Computed values

When interstitial O in monoclinic ZrO2 in P21/c (net spin 0 μB at charge +2 and 1 μB at charge +1) is calculated with HSE06 (remark: a lower electronic state was found; one charge is never the lowest (negative U); such energies were too low in their lab check), the vertical emission energy for radiative electron capture at charge state +2 is 0.38 eV.